Relaxed structures from a DFT study of In at the Σ7 (111) twist grain boundary in fcc Cu

They can include metastable forms and reference structures, such as a clean host or a free molecule. Learned potentials proposed many of the starting structures, and made any amorphous part.

A periodic cell (Cu272In), relaxed in r2SCAN with the first 42 atoms held:
273
Lattice="10.0342 5.7932 0 -10.0342 5.7932 0 0.9193 1.8469 27.0566" pbc="T T T"
Cu -2.649 2.04 0.041
Cu -4.966 2.892 0.038
Cu 1.723 2.892 0.038
Cu -0.711 3.716 0.015
Cu 5.978 3.716 0.015
Cu -7.898 6.226 0.034
Cu -1.209 6.226 0.034
Cu 5.481 6.226 0.034
Cu -5.994 7.833 0.041
Cu 0.696 7.833 0.041
Cu -1.621 8.685 0.038
Cu 2.634 9.509 0.015
Cu -0.296 1.278 0.087
Cu -3.052 4.601 0.088
Cu 3.637 4.601 0.088
Cu -5.489 5.315 0.107
Cu 1.201 5.315 0.107
Cu 7.89 5.315 0.107
Cu -3.64 7.071 0.087
Cu 3.049 7.071 0.087
Cu 0.293 10.394 0.088
Cu 1.228 2.668 24.914
Cu -2.705 5.989 24.91
Cu 3.984 5.988 24.91
Cu -4.551 7.746 24.891
Cu 2.138 7.746 24.891
Cu 8.828 7.746 24.891
Cu -2.117 8.461 24.914
Cu 4.572 8.461 24.914
Cu 0.64 11.782 24.91
Cu 3.565 3.552 24.982
Cu -0.69 4.374 24.962
Cu -5.063 5.232 24.956
Cu 1.626 5.232 24.956
Cu -6.964 6.836 24.963
Cu -0.274 6.836 24.963
Cu 6.415 6.836 24.963
Cu 0.22 9.345 24.982
Cu 6.91 9.345 24.982
Cu -4.034 10.167 24.962
Cu 2.655 10.167 24.962
Cu -1.718 11.024 24.956
Cu 2.632 1.783 2.117
Cu 0.249 2.628 2.108
Cu -2.139 3.431 2.104
Cu 4.55 3.431 2.108
Cu -4.521 4.262 2.131
Cu 2.168 4.26 2.132
Cu -6.94 5.094 2.111
Cu -0.25 5.092 2.111
Cu 6.438 5.093 2.114
Cu -9.317 5.939 2.126
Cu -2.626 5.939 2.127
Cu 4.064 5.938 2.128
Cu -5.022 6.747 2.131
Cu 1.668 6.745 2.129
Cu 8.356 6.746 2.13
Cu -0.713 7.575 2.116
Cu 5.977 7.576 2.117
Cu -3.095 8.421 2.11
Cu 3.596 8.421 2.107
Cu 1.206 9.224 2.103
Cu -1.178 10.054 2.131
Cu 1.196 1.508 4.177
Cu -1.19 2.331 4.174
Cu -3.575 3.156 4.178
Cu 3.114 3.154 4.182
Cu -5.968 3.99 4.173
Cu 0.72 3.986 4.176
Cu -1.671 4.811 4.172
Cu 5.017 4.812 4.178
Cu -4.056 5.643 4.184
Cu 2.632 5.639 4.184
Cu 9.319 5.642 4.182
Cu -6.45 6.467 4.179
Cu 0.24 6.464 4.175
Cu 6.927 6.466 4.181
Cu -2.147 7.301 4.178
Cu 4.543 7.302 4.177
Cu -4.533 8.125 4.179
Cu 2.157 8.124 4.17
Cu -0.232 8.947 4.175
Cu -2.626 9.782 4.179
Cu 1.672 10.606 4.17
Cu -0.242 1.224 6.236
Cu 1.672 2.875 6.242
Cu -0.717 3.702 6.235
Cu -3.101 4.532 6.236
Cu 3.583 4.529 6.244
Cu -5.49 5.362 6.236
Cu 1.196 5.355 6.237
Cu 7.882 5.361 6.242
Cu -7.885 6.189 6.232
Cu -1.193 6.184 6.233
Cu 5.493 6.188 6.24
Cu -3.581 7.017 6.242
Cu 3.107 7.014 6.233
Cu -5.971 7.841 6.245
Cu 0.718 7.838 6.229
Cu 7.405 7.842 6.241
Cu -1.673 8.67 6.237
Cu 5.02 8.672 6.234
Cu -4.063 9.499 6.243
Cu 2.629 9.5 6.225
Cu 0.236 10.325 6.229
Cu 0.231 2.594 8.301
Cu -2.152 3.42 8.303
Cu 4.534 3.421 8.311
Cu 2.147 4.242 8.304
Cu -4.529 4.25 8.289
Cu -6.925 5.083 8.281
Cu -0.238 5.072 8.294
Cu 6.448 5.082 8.305
Cu -2.624 5.906 8.295
Cu 4.057 5.905 8.299
Cu -5.014 6.735 8.308
Cu 1.672 6.727 8.289
Cu 8.356 6.737 8.305
Cu -7.409 7.557 8.306
Cu -0.718 7.554 8.29
Cu 5.968 7.561 8.304
Cu -3.112 8.392 8.305
Cu 3.579 8.392 8.283
Cu 1.188 9.214 8.277
Cu -1.201 10.041 8.294
Cu 0.708 11.702 8.282
Cu 0.245 6.436 10.347
Cu 2.137 8.105 10.331
Cu -0.253 8.918 10.34
Cu 4.087 9.773 10.319
Cu 1.671 10.599 10.306
Cu -0.728 11.409 10.345
Cu 1.175 1.486 10.354
Cu -1.204 2.318 10.382
Cu -3.585 3.129 10.372
Cu 3.094 3.124 10.38
Cu 0.713 3.959 10.365
Cu -1.666 4.793 10.356
Cu 5.018 4.803 10.36
Cu -4.049 5.615 10.355
Cu 2.625 5.608 10.355
Cu -6.438 6.451 10.37
Cu 6.932 6.457 10.376
Cu -2.16 7.285 10.351
Cu 4.518 7.291 10.353
Cu -4.549 8.116 10.383
Cu -2.635 9.769 10.367
Cu 2.691 9.523 12.292
Cu 0.272 10.272 12.346
Cu -3.049 4.476 12.411
Cu 3.632 4.478 12.407
Cu -5.464 5.339 12.442
Cu 1.212 5.306 12.439
Cu -7.888 6.209 12.375
Cu -1.204 6.216 12.383
Cu 5.479 6.238 12.389
Cu 9.746 6.936 12.412
Cu -3.626 6.955 12.403
Cu 3.047 6.957 12.401
Cu 0.681 7.796 12.393
Cu -1.73 8.66 12.436
Cu 4.98 8.662 12.443
Cu -4.046 9.512 12.446
Cu 1.618 2.844 12.453
Cu -0.694 3.702 12.451
Cu 7.888 5.33 12.46
Cu -5.984 7.835 12.477
Cu 7.402 7.836 12.474
In 1.616 9.066 14.535
Cu 0.261 1.674 14.647
Cu 2.642 2.445 14.602
Cu -1.74 3.255 14.594
Cu 0.691 4.071 14.569
Cu -3.638 4.97 14.644
Cu 3.047 4.959 14.639
Cu 1.151 6.506 14.583
Cu -5.494 6.595 14.586
Cu 7.855 6.597 14.592
Cu 3.693 7.384 14.646
Cu -0.788 8.124 14.593
Cu 5.993 8.205 14.599
Cu -5.08 9.052 14.588
Cu -2.651 9.86 14.563
Cu 4.104 9.895 14.559
Cu -0.353 10.828 14.596
Cu -1.242 5.659 14.671
Cu 5.49 5.665 14.667
Cu -3.109 7.43 14.651
Cu 2.143 11.608 14.705
Cu -0.27 3.013 16.682
Cu 2.122 3.825 16.674
Cu -2.189 4.63 16.708
Cu 4.51 4.637 16.694
Cu -6.451 5.47 16.687
Cu 0.22 5.462 16.689
Cu 6.938 5.461 16.677
Cu -4.088 6.306 16.695
Cu 2.611 6.315 16.687
Cu 9.302 6.324 16.69
Cu -1.703 7.11 16.704
Cu 5.029 7.113 16.705
Cu -8.379 7.159 16.718
Cu 0.674 7.924 16.731
Cu 7.393 7.949 16.687
Cu -5.993 7.954 16.677
Cu -3.609 8.796 16.67
Cu 3.121 8.784 16.724
Cu -1.209 9.6 16.651
Cu 5.481 9.596 16.677
Cu 1.158 10.474 16.744
Cu 3.559 3.541 18.748
Cu 5.956 4.371 18.744
Cu 1.654 5.205 18.749
Cu -4.56 7.685 18.743
Cu -2.17 8.512 18.739
Cu -1.679 10.989 18.741
Cu 1.172 2.731 18.755
Cu -3.127 3.534 18.76
Cu -0.74 4.373 18.759
Cu -5.033 5.192 18.751
Cu -2.655 6.021 18.761
Cu 4.043 6.025 18.753
Cu -0.267 6.845 18.769
Cu 6.443 6.844 18.756
Cu -6.945 6.852 18.754
Cu 2.131 7.683 18.763
Cu 8.823 7.687 18.753
Cu 4.53 8.503 18.763
Cu 0.215 9.335 18.763
Cu 2.612 10.165 18.766
Cu 0.697 11.832 18.773
Cu -1.694 3.264 20.821
Cu 0.699 4.103 20.817
Cu -3.603 4.918 20.822
Cu 3.087 4.921 20.816
Cu -1.22 5.745 20.823
Cu 5.474 5.744 20.814
Cu -5.517 6.579 20.811
Cu 1.169 6.581 20.819
Cu 7.864 6.578 20.813
Cu -3.128 7.407 20.806
Cu 3.563 7.403 20.815
Cu 10.253 7.41 20.816
Cu -7.43 8.234 20.818
Cu -0.744 8.235 20.821
Cu 5.951 8.229 20.824
Cu -5.039 9.059 20.811
Cu 1.65 9.058 20.826
Cu -2.644 9.892 20.807
Cu 4.046 9.889 20.82
Cu -0.256 10.716 20.823
Cu 2.131 11.54 20.823
Cu -0.245 3.001 22.867
Cu 2.137 3.83 22.89
Cu -2.164 4.632 22.89
Cu 4.526 4.632 22.886
Cu 0.217 5.479 22.882
Cu 6.907 5.478 22.877
Cu -4.09 6.308 22.864
Cu 2.598 6.306 22.867
Cu -8.384 7.117 22.872
Cu -1.697 7.117 22.871
Cu 4.994 7.114 22.872
Cu -6.007 7.961 22.882
Cu 0.679 7.961 22.887
Cu 7.372 7.959 22.885
Cu -3.591 8.794 22.862
Cu 3.1 8.792 22.868
Cu -1.209 9.624 22.891
Cu 5.482 9.622 22.893
Cu 1.182 10.427 22.892
Cu 3.564 11.272 22.88
Cu -0.745 12.102 22.868

A slab (Cu272In), relaxed in r2SCAN with the first 42 atoms held:
273
Lattice="10.0342 5.7932 0 -10.0342 5.7932 0 0 0 37.83" pbc="T T F"
Cu -1.196 1.985 16.758
Cu 1.238 2.7 16.771
Cu -3.12 3.577 16.845
Cu 3.57 3.576 16.845
Cu -7.377 4.401 16.824
Cu -0.688 4.401 16.824
Cu 6.002 4.401 16.824
Cu -5.055 5.263 16.818
Cu 1.634 5.263 16.818
Cu 8.324 5.262 16.818
Cu -9.389 6.02 16.764
Cu -2.7 6.02 16.764
Cu 3.989 6.02 16.764
Cu -6.956 6.858 16.823
Cu -0.267 6.858 16.823
Cu 6.422 6.858 16.823
Cu -4.541 7.778 16.758
Cu 2.148 7.778 16.758
Cu -2.107 8.493 16.771
Cu 4.583 8.493 16.771
Cu 0.225 9.37 16.845
Cu -6.488 5.548 18.933
Cu 0.201 5.548 18.933
Cu 6.891 5.547 18.933
Cu -1.233 1.346 19.019
Cu -3.642 2.269 18.954
Cu 3.047 2.269 18.954
Cu 0.613 3.101 19.006
Cu -1.733 3.868 18.957
Cu 4.956 3.868 18.957
Cu -4.057 4.72 18.957
Cu 2.633 4.72 18.957
Cu -8.827 6.426 19.011
Cu -2.138 6.426 19.011
Cu 4.552 6.426 19.011
Cu -4.577 7.139 19.019
Cu 2.112 7.139 19.019
Cu -0.297 8.062 18.954
Cu -2.732 8.894 19.006
Cu 3.957 8.894 19.006
Cu 1.612 9.661 18.957
Cu -0.712 10.513 18.957
Cu 0.213 1.639 6.511
Cu -4.087 2.467 6.512
Cu 2.602 2.467 6.512
Cu -1.698 3.294 6.512
Cu 4.991 3.295 6.512
Cu -5.999 4.122 6.512
Cu 0.691 4.123 6.512
Cu -3.609 4.95 6.512
Cu 3.08 4.95 6.512
Cu -7.91 5.777 6.512
Cu -1.22 5.777 6.512
Cu 5.469 5.777 6.513
Cu -5.521 6.605 6.512
Cu 1.169 6.605 6.512
Cu 7.858 6.605 6.512
Cu -3.132 7.432 6.511
Cu 3.558 7.433 6.511
Cu -0.743 8.26 6.512
Cu 1.647 9.088 6.512
Cu -2.654 9.916 6.513
Cu -0.265 10.743 6.512
Cu -0.743 0.534 8.554
Cu 1.646 1.362 8.554
Cu -2.655 2.189 8.555
Cu -0.265 3.017 8.554
Cu -4.565 3.845 8.555
Cu 2.124 3.845 8.555
Cu -2.176 4.671 8.555
Cu 4.513 4.671 8.556
Cu -6.477 5.499 8.556
Cu 0.213 5.5 8.556
Cu 6.902 5.5 8.556
Cu -4.088 6.327 8.554
Cu 2.602 6.327 8.554
Cu -1.698 7.155 8.554
Cu 4.991 7.155 8.554
Cu -6 7.982 8.556
Cu 0.69 7.983 8.556
Cu -3.61 8.81 8.554
Cu 3.08 8.81 8.554
Cu -1.22 9.638 8.556
Cu 1.169 10.465 8.555
Cu -1.219 1.911 10.609
Cu 1.172 2.74 10.61
Cu -3.129 3.567 10.613
Cu 3.56 3.567 10.614
Cu -7.429 4.393 10.612
Cu -0.74 4.393 10.612
Cu 5.95 4.393 10.612
Cu -5.04 5.223 10.612
Cu 1.65 5.223 10.611
Cu 8.339 5.223 10.611
Cu -9.341 6.049 10.61
Cu -2.651 6.049 10.61
Cu 4.039 6.049 10.61
Cu -6.954 6.877 10.612
Cu -0.264 6.877 10.612
Cu 6.426 6.877 10.612
Cu -4.564 7.705 10.61
Cu 2.126 7.705 10.61
Cu -2.173 8.533 10.61
Cu 4.516 8.533 10.61
Cu 0.215 9.36 10.614
Cu 0.219 1.64 12.667
Cu -4.083 2.47 12.677
Cu 2.606 2.47 12.678
Cu -1.692 3.293 12.676
Cu 4.997 3.293 12.676
Cu -5.988 4.127 12.673
Cu 0.702 4.127 12.673
Cu -3.6 4.952 12.677
Cu 3.089 4.951 12.677
Cu -7.904 5.774 12.674
Cu -1.215 5.774 12.674
Cu 5.475 5.774 12.674
Cu -5.519 6.609 12.674
Cu 1.171 6.609 12.673
Cu 7.86 6.609 12.673
Cu -3.126 7.434 12.667
Cu 3.564 7.434 12.667
Cu -0.739 8.263 12.677
Cu 1.653 9.086 12.677
Cu -2.643 9.92 12.674
Cu -0.256 10.745 12.677
Cu -0.743 0.544 14.724
Cu 1.655 1.352 14.727
Cu -2.658 2.195 14.746
Cu -0.241 3.027 14.724
Cu -4.547 3.859 14.748
Cu 2.143 3.859 14.749
Cu -2.159 4.66 14.746
Cu 4.531 4.661 14.746
Cu -6.467 5.504 14.738
Cu 0.222 5.505 14.738
Cu 6.912 5.504 14.738
Cu -4.087 6.337 14.724
Cu 2.602 6.337 14.724
Cu -1.69 7.145 14.727
Cu 5 7.145 14.727
Cu -6.003 7.988 14.746
Cu 0.687 7.988 14.746
Cu -3.585 8.82 14.724
Cu 3.105 8.82 14.724
Cu -1.202 9.652 14.749
Cu 1.186 10.454 14.746
Cu -3.144 3.609 21.041
Cu 3.545 3.609 21.041
Cu -5.528 4.452 21.031
Cu 1.162 4.451 21.031
Cu -7.916 5.256 21.03
Cu -1.226 5.256 21.03
Cu 5.463 5.255 21.03
Cu -6.028 6.919 21.034
Cu 0.661 6.919 21.034
Cu 7.351 6.919 21.034
Cu 0.2 9.402 21.041
Cu -2.183 10.245 21.031
Cu -0.267 0.294 21.055
Cu 1.63 1.97 21.053
Cu -0.767 2.776 21.052
Cu -3.61 6.087 21.055
Cu 3.079 6.088 21.055
Cu -1.714 7.763 21.053
Cu 4.975 7.764 21.053
Cu -4.111 8.57 21.053
Cu 2.578 8.569 21.053
Cu 0.197 1.673 23.113
Cu -2.195 2.497 23.108
Cu -4.58 3.333 23.108
Cu 2.109 3.333 23.108
Cu -6.966 4.155 23.102
Cu -0.277 4.155 23.102
Cu 6.412 4.155 23.103
Cu -2.664 4.98 23.108
Cu 4.025 4.981 23.107
Cu -5.058 5.813 23.105
Cu 1.631 5.814 23.104
Cu 8.32 5.813 23.106
Cu -7.45 6.637 23.105
Cu -0.761 6.637 23.105
Cu 5.928 6.637 23.104
Cu -3.147 7.466 23.113
Cu 3.542 7.467 23.114
Cu -5.54 8.291 23.108
Cu 1.15 8.291 23.109
Cu -1.235 9.126 23.109
Cu 0.68 10.774 23.107
Cu -1.237 1.391 25.175
Cu -3.627 2.219 25.173
Cu 3.062 2.219 25.175
Cu 0.676 3.047 25.174
Cu -1.713 3.872 25.172
Cu 4.975 3.873 25.173
Cu -4.103 4.704 25.173
Cu 2.587 4.703 25.172
Cu -6.492 5.531 25.171
Cu 0.197 5.528 25.169
Cu 6.885 5.529 25.171
Cu -8.881 6.357 25.174
Cu -2.193 6.356 25.174
Cu 4.497 6.357 25.175
Cu -4.583 7.186 25.174
Cu 2.108 7.185 25.175
Cu -0.282 8.013 25.173
Cu -2.672 8.842 25.173
Cu 4.02 8.842 25.175
Cu 1.633 9.668 25.171
Cu -0.759 10.498 25.173
Cu -0.282 0.285 27.239
Cu 1.627 1.939 27.243
Cu -0.761 2.765 27.24
Cu -3.152 3.595 27.237
Cu 3.538 3.594 27.241
Cu -5.54 4.425 27.239
Cu 1.149 4.421 27.238
Cu -1.24 5.248 27.237
Cu 5.447 5.249 27.239
Cu -7.928 5.25 27.238
Cu -3.632 6.079 27.239
Cu 3.06 6.075 27.239
Cu -6.019 6.906 27.243
Cu 0.671 6.903 27.235
Cu 7.36 6.904 27.238
Cu -1.72 7.733 27.236
Cu 4.971 7.732 27.239
Cu -4.108 8.561 27.24
Cu 2.583 8.561 27.238
Cu 0.195 9.389 27.234
Cu -2.197 10.216 27.238
Cu 0.201 1.659 29.303
Cu -2.195 2.486 29.295
Cu -4.586 3.312 29.296
Cu 2.11 3.306 29.31
Cu -6.974 4.142 29.298
Cu -0.282 4.14 29.298
Cu 6.405 4.139 29.298
Cu -2.676 4.97 29.293
Cu 4.015 4.96 29.302
Cu -5.067 5.801 29.302
Cu 1.628 5.792 29.297
Cu 8.321 5.796 29.293
Cu -7.448 6.63 29.311
Cu -0.762 6.623 29.288
Cu 5.929 6.621 29.296
Cu 3.538 7.446 29.294
Cu -3.154 7.452 29.297
Cu -5.548 8.277 29.311
Cu 1.149 8.277 29.289
Cu -1.238 9.105 29.288
Cu 0.675 10.762 29.296
Cu -1.25 1.379 31.337
Cu -3.627 2.206 31.339
Cu -1.727 3.865 31.336
Cu -4.099 4.679 31.337
Cu 0.191 5.527 31.336
Cu 6.895 5.525 31.337
Cu -2.18 6.34 31.334
Cu 4.503 6.354 31.337
Cu 2.105 7.184 31.336
Cu -0.282 7.999 31.333
Cu -2.659 8.827 31.336
Cu 4.021 8.815 31.337
Cu 1.623 9.645 31.335
Cu -0.77 10.474 31.334
Cu 0.63 3.051 31.355
Cu 5.011 3.891 31.354
Cu 2.578 4.736 31.354
Cu -6.486 5.469 31.353
Cu -8.92 6.314 31.353
Cu -4.537 7.154 31.354
In 3.063 2.206 31.995

A slab (Cu273In), relaxed in r2SCAN with the first 42 atoms held:
274
Lattice="10.0342 5.7932 0 -10.0342 5.7932 0 0 0 37.83" pbc="T T F"
Cu -1.196 1.985 16.758
Cu 1.238 2.7 16.771
Cu -3.12 3.577 16.845
Cu 3.57 3.576 16.845
Cu -7.377 4.401 16.824
Cu -0.688 4.401 16.824
Cu 6.002 4.401 16.824
Cu -5.055 5.263 16.818
Cu 1.634 5.263 16.818
Cu 8.324 5.262 16.818
Cu -9.389 6.02 16.764
Cu -2.7 6.02 16.764
Cu 3.989 6.02 16.764
Cu -6.956 6.858 16.823
Cu -0.267 6.858 16.823
Cu 6.422 6.858 16.823
Cu -4.541 7.778 16.758
Cu 2.148 7.778 16.758
Cu -2.107 8.493 16.771
Cu 4.583 8.493 16.771
Cu 0.225 9.37 16.845
Cu -6.488 5.548 18.933
Cu 0.201 5.548 18.933
Cu 6.891 5.547 18.933
Cu -1.233 1.346 19.019
Cu -3.642 2.269 18.954
Cu 3.047 2.269 18.954
Cu 0.613 3.101 19.006
Cu -1.733 3.868 18.957
Cu 4.956 3.868 18.957
Cu -4.057 4.72 18.957
Cu 2.633 4.72 18.957
Cu -8.827 6.426 19.011
Cu -2.138 6.426 19.011
Cu 4.552 6.426 19.011
Cu -4.577 7.139 19.019
Cu 2.112 7.139 19.019
Cu -0.297 8.062 18.954
Cu -2.732 8.894 19.006
Cu 3.957 8.894 19.006
Cu 1.612 9.661 18.957
Cu -0.712 10.513 18.957
Cu 0.215 1.64 6.511
Cu -4.085 2.467 6.511
Cu 2.605 2.467 6.512
Cu -1.696 3.295 6.512
Cu 4.994 3.295 6.512
Cu -5.996 4.123 6.512
Cu 0.693 4.123 6.512
Cu -3.607 4.95 6.511
Cu 3.083 4.95 6.512
Cu -7.907 5.778 6.512
Cu -1.218 5.778 6.512
Cu 5.472 5.777 6.512
Cu -5.519 6.605 6.512
Cu 1.171 6.605 6.512
Cu 7.86 6.605 6.512
Cu -3.129 7.433 6.511
Cu 3.56 7.433 6.511
Cu -0.74 8.261 6.512
Cu 1.649 9.088 6.512
Cu -2.651 9.916 6.512
Cu -0.262 10.743 6.512
Cu -0.74 0.534 8.553
Cu 1.649 1.362 8.553
Cu -2.652 2.19 8.554
Cu -0.263 3.017 8.553
Cu -4.563 3.845 8.555
Cu 2.127 3.845 8.554
Cu -2.174 4.672 8.555
Cu 4.516 4.672 8.555
Cu -6.474 5.5 8.555
Cu 0.215 5.5 8.555
Cu 6.905 5.5 8.555
Cu -4.085 6.327 8.553
Cu 2.604 6.327 8.553
Cu -1.696 7.155 8.554
Cu 4.993 7.155 8.553
Cu -5.997 7.983 8.555
Cu 0.692 7.983 8.555
Cu -3.607 8.81 8.553
Cu 3.082 8.81 8.553
Cu -1.218 9.638 8.555
Cu 1.171 10.465 8.555
Cu -1.217 1.912 10.609
Cu 1.173 2.74 10.609
Cu -3.128 3.567 10.613
Cu 3.562 3.567 10.613
Cu -7.427 4.393 10.611
Cu -0.738 4.393 10.611
Cu 5.952 4.393 10.611
Cu -5.038 5.223 10.611
Cu 1.652 5.223 10.611
Cu 8.341 5.223 10.611
Cu -9.338 6.049 10.609
Cu -2.649 6.049 10.609
Cu 4.041 6.049 10.609
Cu -6.952 6.878 10.611
Cu -0.262 6.878 10.611
Cu 6.428 6.878 10.611
Cu -4.561 7.705 10.609
Cu 2.128 7.705 10.609
Cu -2.171 8.534 10.609
Cu 4.518 8.533 10.609
Cu 0.217 9.36 10.613
Cu 0.221 1.641 12.666
Cu -4.082 2.47 12.677
Cu 2.607 2.471 12.677
Cu -1.691 3.293 12.676
Cu 4.998 3.293 12.676
Cu -5.986 4.126 12.673
Cu 0.703 4.127 12.673
Cu -3.599 4.951 12.677
Cu 3.09 4.952 12.677
Cu -7.902 5.774 12.674
Cu -1.213 5.774 12.673
Cu 5.476 5.774 12.674
Cu -5.518 6.609 12.673
Cu 1.172 6.609 12.673
Cu 7.861 6.609 12.673
Cu -3.124 7.434 12.667
Cu 3.566 7.434 12.667
Cu -0.737 8.264 12.677
Cu 1.654 9.086 12.676
Cu -2.642 9.92 12.673
Cu -0.254 10.745 12.676
Cu -0.742 0.544 14.723
Cu 1.656 1.352 14.726
Cu -2.657 2.195 14.746
Cu -0.24 3.027 14.724
Cu -4.546 3.859 14.749
Cu 2.143 3.859 14.749
Cu -2.158 4.66 14.746
Cu 4.531 4.661 14.746
Cu -6.467 5.504 14.738
Cu 0.223 5.504 14.738
Cu 6.912 5.505 14.739
Cu -4.087 6.337 14.723
Cu 2.603 6.337 14.724
Cu -1.689 7.145 14.727
Cu 5 7.145 14.726
Cu -6.002 7.988 14.746
Cu 0.687 7.988 14.746
Cu -3.585 8.82 14.724
Cu 3.105 8.82 14.724
Cu -1.201 9.652 14.748
Cu 1.186 10.454 14.746
Cu -3.145 3.611 21.041
Cu 3.544 3.611 21.039
Cu -5.528 4.453 21.03
Cu 1.161 4.453 21.031
Cu -7.916 5.257 21.03
Cu -1.226 5.258 21.03
Cu 5.463 5.258 21.03
Cu -6.029 6.92 21.034
Cu 0.66 6.921 21.033
Cu 7.35 6.921 21.035
Cu 0.199 9.404 21.041
Cu -2.183 10.246 21.031
Cu -0.267 0.296 21.055
Cu 1.63 1.972 21.054
Cu -0.767 2.778 21.053
Cu -3.611 6.089 21.055
Cu 3.078 6.089 21.056
Cu -1.715 7.766 21.053
Cu 4.975 7.766 21.052
Cu -4.112 8.571 21.052
Cu 2.577 8.572 21.053
Cu 0.196 1.677 23.114
Cu -2.195 2.502 23.109
Cu -4.581 3.336 23.107
Cu 2.109 3.336 23.109
Cu -6.967 4.159 23.104
Cu -0.279 4.16 23.104
Cu 6.411 4.158 23.103
Cu -2.665 4.985 23.107
Cu 4.025 4.983 23.106
Cu -5.06 5.817 23.104
Cu 1.628 5.817 23.103
Cu 8.319 5.817 23.105
Cu -7.451 6.64 23.106
Cu -0.761 6.641 23.104
Cu 5.928 6.642 23.105
Cu -3.149 7.47 23.113
Cu 3.542 7.472 23.112
Cu -5.542 8.295 23.107
Cu 1.148 8.295 23.109
Cu -1.237 9.13 23.109
Cu 0.679 10.778 23.108
Cu -1.238 1.397 25.176
Cu -3.628 2.225 25.174
Cu 3.061 2.224 25.175
Cu 0.673 3.053 25.173
Cu -1.715 3.88 25.174
Cu 4.974 3.877 25.173
Cu -4.104 4.708 25.171
Cu 2.584 4.71 25.168
Cu -6.493 5.535 25.173
Cu 0.194 5.536 25.172
Cu 6.885 5.534 25.17
Cu -8.883 6.362 25.176
Cu -2.193 6.363 25.172
Cu 4.496 6.361 25.17
Cu -4.584 7.19 25.173
Cu 2.107 7.191 25.171
Cu -0.284 8.018 25.175
Cu -2.671 8.846 25.176
Cu 4.02 8.847 25.175
Cu 1.631 9.673 25.172
Cu -0.76 10.502 25.175
Cu -0.287 0.291 27.243
Cu 1.623 1.946 27.241
Cu -0.764 2.774 27.241
Cu -3.153 3.601 27.239
Cu 3.532 3.605 27.234
Cu -5.541 4.429 27.239
Cu 1.146 4.43 27.237
Cu -7.931 5.256 27.24
Cu -1.242 5.258 27.239
Cu 5.448 5.256 27.236
Cu -3.631 6.085 27.232
Cu 3.058 6.085 27.237
Cu -6.021 6.912 27.24
Cu 0.674 6.914 27.234
Cu 7.359 6.91 27.239
Cu -1.719 7.74 27.24
Cu 4.969 7.734 27.234
Cu -4.11 8.567 27.24
Cu 2.582 8.568 27.238
Cu 0.193 9.396 27.239
Cu -2.198 10.222 27.24
Cu 0.191 1.665 29.302
Cu -2.197 2.493 29.302
Cu -4.587 3.312 29.288
Cu 2.101 3.321 29.297
Cu -6.972 4.15 29.302
Cu -0.288 4.149 29.301
Cu 6.405 4.144 29.301
Cu -2.676 4.976 29.291
Cu 4.015 4.975 29.295
Cu -5.062 5.803 29.293
Cu 1.627 5.803 29.296
Cu 8.315 5.801 29.301
Cu -7.452 6.63 29.303
Cu -0.755 6.633 29.288
Cu 5.927 6.627 29.297
Cu -3.152 7.456 29.293
Cu 3.538 7.457 29.297
Cu -5.547 8.291 29.288
Cu 1.151 8.288 29.297
Cu -1.241 9.113 29.302
Cu 0.671 10.769 29.301
Cu -1.239 1.387 31.343
Cu -3.63 2.206 31.343
Cu 3.056 2.22 31.343
Cu 0.67 3.042 31.341
Cu 4.969 3.875 31.342
Cu -4.115 4.671 31.329
Cu 2.582 4.699 31.34
Cu 0.201 5.526 31.343
Cu 6.885 5.522 31.342
Cu 4.495 6.35 31.34
Cu -8.884 6.352 31.343
Cu -2.167 6.357 31.329
Cu -4.601 7.201 31.33
Cu 2.108 7.181 31.34
Cu -0.275 8.01 31.343
Cu 4.015 8.829 31.342
Cu 1.629 9.665 31.341
Cu -0.761 10.491 31.343
Cu -1.72 3.872 31.359
Cu -6.492 5.527 31.359
Cu -2.672 8.832 31.359
In -3.625 6.076 33.553
